At the LAK on r²SCAN+rVV10 geometries level, Sn-substituted 2H-WSe2 (P63/mmc, 4.17% of W replaced, N_Sn = 6.7×10²⁰ cm⁻³) (bulk layered crystal, neutral dopants (q = 0) in a periodic array, cell vectors fixed at the undoped r2SCAN+rVV10 lattice, site symmetry -6m2, no spin-orbit interaction) (remark: not checked against measurements; another form is close in energy, and other methods may prefer it) shows a shift on doping of the fourth-lowest level into which the conduction band edge splits (minority spin) of 0.384 eV and a spectral weight of the fourth-lowest level into which the conduction band edge splits (minority spin) of 7 %.
At the r²SCAN+rVV10 level, an isolated Pt atom on a WS2 monolayer under 1.5% in-plane biaxial tensile strain shows a shortest distance to an S atom at the transition state of the lowest-barrier hop of 2.11 Å, a height above the topmost atom of the clean surface at the saddle point of the lowest-barrier hop of 1.75 Å, a Bader charge at the transition state of the lowest-barrier hop of -0.02 e and an absolute Hirshfeld spin moment of the adatom at the saddle point of the easiest hop of 0.00 μ_B.
At the r2SCAN meta-GGA level, a Si dangling bond (backed by three N) near the interface of Si3N4 on the polar faces of Al0.25Ga0.75N (5.1 Å into the amorphous Si3N4 from interface 2, the N face, (000-1), of Al0.25Ga0.75N against Si3N4, total charge 0, reaction: among the atoms of Si-H + NH3, a step that breaks Si-H, Si-H and N-H and forms Si-H, Si-H and H-N) (remark: one path at one site in one model; a more direct path may be much lower; only H's modes are counted, with one too many at the saddle; not checked against measurements) shows a ZPE correction to the forward barrier (H) of -0.088 eV, a ΔZPE of the forward barrier for D of -0.062 eV, a ZPE correction to the reverse activation energy (H) of -0.088 eV, a ZPE correction to the reverse activation energy (D) of -0.062 eV, a ZPE(final state) − ZPE(initial state), H isotope of 0.000 eV and a reaction-energy shift from zero-point motion for ²H of 0.000 eV.
At the LAK on r²SCAN geometries level, an In atom (bonded to 6 O; 3.73 Å from the defect) at an O vacancy (charge +2; the missing O was bonded to 3 In; nearest metals In at 1.8 Å, In at 2.1 Å, In at 2.5 Å, In at 3.3 Å and Ga at 3.3 Å) in amorphous In-Ga mixed oxide with a molar In-to-Ga ratio of 2:1 (remark: such values missed their lab check, which had only other elements; a learned potential made the glass; includes a lasting rearrangement of the glass) shows a nuclear quadrupole interaction constant C_Q(¹¹⁵In) of -221 MHz.
According to harmonic transition-state theory on RPBE//rev-vdW-DF2, the reaction Ru(Me-amd)2(CO)2* → Ru(Me-amd)(CO)2* + Me-amd* on Ru(0001) (Me-amd: N,N'-dimethylacetamidinate) (remark: DFT didn't follow the whole path) has a log10 k_fwd (s⁻¹) at 200 °C of 13.0 and a log10 of the reactive sticking probability at 300 °C of -5.0.
According to ωB97M-V/SMD//B3LYP-D4, the water-phase oxidation of Ge-H in the germanium model cluster GeH2(GeH3)-H by H2O2 with NH3 (extra explicit H2O: 3, etchant: 1 M and preassociated, oxidation: single-step) (remark: this method missed its lab check) has a complexation free energy at 25 °C (reactant complex minus separated reactants) of 27.4 kJ mol⁻¹ and a Gibbs energy ΔG of the post-reactive complex relative to the reactants at infinite separation (25 °C) of -330.5 kJ mol⁻¹.
At the HSE06 on r²SCAN geometries level, CdSe in F-43m, No. 216 (pure shear stress on the (111) plane in the [1-10] direction) (remark: the same calculation in r2SCAN missed its lab check) shows a theoretical strength in shear τth (estimated at the strain of the r²SCAN stress peak) of 2.59 GPa.
According to r²SCAN ΔSCF, a Ti atom (bonded to 1 O at 1.97 Å and 5 N at 2.10 to 2.15 Å; 2.0 Å from the defect's centre; in the electrode's outer plane) at an O vacancy (2.0 Å into the amorphous ZrO2 from the electrode's outer plane) in a stack of metal-insulator-metal stack (amorphous ZrO2, TiN(001) electrodes, O excess of 5.2 atoms/nm²) (remark: atoms' shifts narrowly missed their lab check; one small model of the interface; includes a wider rearrangement of the stack; atoms move off their sites; the defect has rebonded away from its first site) has a Ti 2p3/2 core-electron binding energy (CEBE) from the Fermi level, with one-line calibration to experiment of 455.85 eV and a Ti 2p XPS peak shift on the binding-energy scale, measured from the mean position inside the defect-free electrode of 0.76 eV.
According to r²SCAN on HSE06 geometries, the F_O-Ga_Zr associate in m-ZrO2 (charge +1, spin 1/2, on the O site with 3 Zr at a mean 2.09 Å, about C1 symmetry, nucleus: F with 2 Zr at 2.10 to 2.12 Å and 1 Ga at 2.40 Å, part of the defect, 2.78 Å from the atom with the most spin) (remark: a lower, rearranged state exists) has a Voronoi spin population of the atom of 0.000 electrons.
According to DFT (PBEsol), Pb on Ga's site in wurtzite GaN in P63mc (charge -1) has a smallest eigenvalue of the on-site force-constant matrix of Pb of 13.8 eV/Å², an intermediate principal on-site spring constant k_mid of lead of 13.9 eV/Å² and an on-site IFC of Pb (stiffest axis) of 13.9 eV/Å².
At the r²SCAN on HSE06 geometries level, the F_O-Ga_Al associate in α-Al2O3 (charge 0, spin 1/2, about C1 symmetry, nucleus: F with 3 Al at 1.80 to 2.10 Å, part of the defect, 2.29 Å from the atom with the most spin) (remark: this charge is never the stable one; in a test radical the isotropic part was over 25% off the all-electron value) shows an isotropic part of the fluorine-19 hyperfine coupling of 1311 MHz and an anisotropic hf coupling A_aniso of ¹⁹F (A∥ = A_iso + 2A_aniso) of 107 MHz.
According to r²SCAN+rVV10, a Si atom (in C4H12NSi; bonded to 2 H and N, and to N of the surface) of the adsorbed product of the step SiH2(NHtBu)2 → SiH2(NHtBu)* + NHtBu* on clean (100)-oriented TiN surface (coverage 0.86 × 10¹⁴ cm⁻²) (remark: the program warned about the relaxation's electronic state; the product may have lower forms) has a Si-H bond length (min) of 1.49 Å, a length of the longest silicon–hydrogen bond of 1.52 Å, a silicon–nitrogen bond length of 1.76 Å, a length of the Si-N bond to the substrate of 1.71 Å and a perpendicular height above the outermost heavy atom of the adsorbate-free substrate of 1.9 Å.
At the RPBE on rescaled r²SCAN geometries level, the P_i defect in CoSi in P213, No. 198 (P on the Si site with the host atom pushed off it, p(PH3) = p(H2) = 1 bar, assuming no compound formation) (remark: not checked against measurements) shows a log10 of the phosphorus solubility (atoms per host atom) at 100 °C of -71.7, a log10 of the phosphorus solubility (atoms per host atom) at 400 °C of -39.4 and a log10 of the phosphorus solubility (atoms per host atom) at 800 °C of -24.3.
According to B3LYP-D4/C-PCM, the fourth intermediate in the aqueous cleavage of the Si-N bond of Si(NHSiH3)F2-NHSiH3 (a cluster model of silicon nitride) by HF with HCl (3 further explicit waters, etchant at 1 mol/L, its parts already together, associative path; at this point: adduct) has a silicon–nitrogen separation along the bond to the leaving group of 1.933 Å, a d(Si–O) of the new bond of 1.824 Å and an angle of the new bond relative to the bond to the leaving group of 88 °.
According to r²SCAN-D4//ωB97X-D3(BJ), gaseous RhI3 (name: rhodium triiodide) (remark: not checked against measurements; a ground state's spin is unsure; this method's vertical and adiabatic electronic energies are in an impossible order, so at least one is poor) has a VIE of 8.29 eV and an adiabatic ionisation energy to the rearranged cation of 8.85 eV.
According to HSE06 on r²SCAN geometries, an H atom (of a hydroxyl; nearest O at 0.984 and 1.94 Å; its O has In at 2.23 Å (which has 6 O), In at 2.26 Å (5 O), In at 2.40 Å (6 O)) at interstitial H (charge +1; as a hydroxyl; nearest metals Ga at 2.5 Å, In at 2.6 Å, In at 2.6 Å, In at 2.8 Å and Zn at 3.2 Å) in amorphous InGaZnO_x (In/Ga/Zn molar ratio 2/3/1) (remark: such values missed their lab check, which had only other elements; a learned potential made the glass; includes a lasting rearrangement of the glass) has a C_Q(²H) of 0.242 MHz and an EFG tensor asymmetry of 0.06.
At the r²SCAN+rVV10 level, the reaction Al-O + HCl → Al-Cl + H-O of one molecule with one Al-O bond in amorphous Zr2Al2O7 network (lowest among the bonds of this kind examined) (remark: this method missed its lab check on reaction energies; a learned potential made the glass; the search is unsure in glasses with a metal; the attacked bond doesn't fully break) shows a reaction energy relative to the gas-phase molecule and the pristine glass (negative = exothermic) of -0.12 eV.
At the r2SCAN meta-GGA level, a Zn atom (bonded to 4 O; 3.43 Å from the defect) at interstitial H (charge -1; as a hydroxyl; nearest metals Zn at 2.3 Å, In at 2.4 Å, Zn at 2.5 Å, Zn at 2.6 Å and In at 3.1 Å) in amorphous In-Zn mixed oxide with a molar In-to-Zn ratio of 1:2 (remark: such values missed their lab check; a learned potential made the glass; it may ionize in a larger cell; metals trap two of the electrons, and in HSE06 such forms are almost never as stable as charge +1; includes a lasting rearrangement of the glass; the sign means little, as η is near 1) shows a zinc-67 quadrupolar coupling C_Q of -7.9 MHz and an EFG tensor asymmetry of 0.91.
According to PBEsol on r²SCAN geometries, vacancy-assisted cobalt migration in RhAl in Pm-3m, No. 221 (substitutional on the Rh site, paired with V_Rh) has a magnetic moment of Co in the lowest-energy state of 0 μ_B.
At the r²SCAN on HSE06 geometries level, Mg on B's site next to a vacancy of N in h-BN in P63/mmc (at the measured lattice, charge +1, spin 1/2, about Cs symmetry, nucleus: Mg with 3 N at 1.98 to 2.19 Å, part of the defect, 1.98 Å from the atom with the most spin) shows a ²⁵Mg nuclear quadrupole coupling constant of -8.04 MHz and a Voronoi spin population of the atom of 0.003 electrons.
According to HSE06-D3//r²SCAN+rVV10, MoCl5 adsorbed on fluorinated wurtzite ZnO(10-10), with 11.9 F per nm² (coverage 0.75 per nm², reacted: split into MoCl4 (on O and Zn) and Cl (on Zn), 1 Mo-Cl bond opened) (remark: not checked against measurements; the surface is metastable, as it has a lower form; other products may be lower) has an adsorption energy with surface reaction, referenced to the gas-phase molecule (exothermic negative) of -2.69 eV.
At the RPBE level, Ru substituting for Ti at the (131) twin boundary in C54 TiSi2 (1.37 solute atoms per nm², with a the shortest axis and c the longest) (remark: not checked against measurements) shows a most-stable-site segregation energy, bulk TiSi2 same-site reference, negative when bound of -0.27 eV.
According to r²SCAN+rVV10, the band of the scissor of GeH2 bonded to Ge (mixed with the scissor of GeH2 bonded to Ge and Si; one mode per cell) at the reacting site after the step Ge2H6(g) → Ge2H5* + H* (at neighbouring atoms of two dimers in one row (bare Si and bare Si)) on clean Si(001)-2×1 (2.4 nm² cell) (remark: not checked against measurements; the product may have lower forms) has a per-cell infrared absorption intensity for light polarized normal to the surface of 4.0 km/mol.
At the DFT (PBEsol) level, the band of the antisymmetric deformation of CH3 bonded to Si (10 modes per cell) at the reacting site after the step O-H* + SiMe3(NMe2) → O-SiMe3* + HNMe2 on TMS-functionalized SiO2(101) (α-cristobalite, 2.4 OTMS and 2.4 OH per nm²) (computational cell 1.6 nm² in area) (remark: such values missed their lab check in r2SCAN+rVV10; one of several forms of this termination; the product may have lower forms) shows an intensity-weighted band center in the harmonic approximation of 1380 cm⁻¹.
According to HISS + transition-state theory with a kT/h prefactor, a regular O atom near the interface of SiO2 on Si0.75Ge0.25(001) strained to Si (0.5 Å into the amorphous SiO2 from interface 1, total charge +1, reaction: H in a bond of the channel → H on the interface's O) (remark: one path at one site in one model; the reactants have a lower arrangement; not checked against measurements) has a log10(k_forward [s⁻¹]), ZPE included, at 125 °C of -6.4 and a log10(k_forward [s⁻¹]), ZPE included, at 400 °C of 1.7.
According to harmonic transition-state theory on RPBE//rev-vdW-DF2, the SiH2Cl2* → SiH2Cl* + Cl* step on a RhSi(011) surface (MnP type, b < a < c) terminated by Si and precovered with 12.6 Si atoms per nm² (slab area 1.58 × 10⁻¹⁴ cm² per cell) (remark: the search may have missed a lower arrangement of the layer; the reactant is unbound in this method, so this means little) has a log10 k_fwd (s⁻¹) at 200 °C of 4.0, a log10 k_fwd (s⁻¹) at 300 °C of 5.4 and a log10 k_fwd (s⁻¹) at 400 °C of 6.4.
According to r²SCAN-D4//ωB97X-D3(BJ), the gas-phase dissociation PMe2(SiMe3) → PMe2 + SiMe3 (remark: not checked against measurements) has an energy required to break the bond at T = 0 K of 2.82 eV.
According to r2SCAN meta-GGA, a Ga atom (bonded to 4 O; 3.45 Å from the defect) at interstitial H (charge +1; as a hydroxyl; nearest metals Ga at 2.5 Å, Zn at 2.5 Å, Zn at 2.8 Å, Ga at 3.0 Å and Zn at 3.3 Å) in amorphous Ga-Zn oxide (Ga:Zn = 1:2) (remark: such values missed their lab check; a learned potential made the glass; includes a lasting rearrangement of the glass) has a C_Q (e²qQ/h) of ⁷¹Ga of 18.3 MHz and an EFG tensor asymmetry of 0.48.
According to r2SCAN meta-GGA, a single F-for-O substitution in an amorphous InGaZnO4 model obtained by cooling at 270 K ps⁻¹ (remark: a learned potential made the glass; not checked against measurements; the sites that gave a value needn't be typical) has a standard deviation over sites of the Fermi level, counted upwards from the conduction band minimum, at which the ion takes two electrons and parts into a neutral O vacancy and a distant ion (charge +1) of 0.21 eV.
According to TASK on r²SCAN geometries, tetragonal SnO2 (P42/mnm) with 2.08% of the O atoms replaced by I (1.1×10²¹ cm⁻³) (periodic array of neutral dopants, undoped r2SCAN lattice, site symmetry m, no SOC) (remark: not checked against measurements; another form is close in energy, and other methods may prefer it) has a doping-induced shift of the lowest sublevel of the split valence band edge of -0.135 eV, a spectral weight of the lowest sublevel of the split valence band edge of 65 %, a doping shift ΔEv of the second-lowest-energy component of the split VB edge of 0.103 eV, a VBM spectral weight (second split component from the bottom) of 11 %, a shift upon doping of the third-lowest split VB-edge level of 0.301 eV and a share of spectral weight in the third-lowest sublevel of the split VBM of 11 %.
At the r2SCAN meta-GGA level, Ru dissolved in ZrSi2 in Cmcm, No. 63 (element-rich limits at μi = μi(pure element) or where a vacancy formation energy reaches zero, other compounds neglected) (remark: not checked against measurements) shows an equilibrium interstitial diffusion activation energy Q in the Zr-rich limit, measured from its lowest-energy site of 3.73 eV and an equilibrium interstitial diffusion activation energy Q in the Si-rich limit, measured from its lowest-energy site of 3.73 eV.
According to r²SCAN molecular dynamics, the recoil ejection of SiO3 from the surface of β-Si3N4 (10-10), starting from the bare surface, with 3 O in place of 2 N at 6.0 per nm² (kick along the outward normal to the entire SiO3 group with the ligands it shares with neighbours, 1 Si–O and 3 O–Si surface bonds, Si 2.42 Å beneath the top atom, cell area 1.32 nm², 0 K) (remark: not checked against measurements; it probably has to squeeze past another atom; the threshold for a recoil of one of its atoms alone could be quite different) has a recoil threshold Eth, Si removed as SiO of 28.9 eV.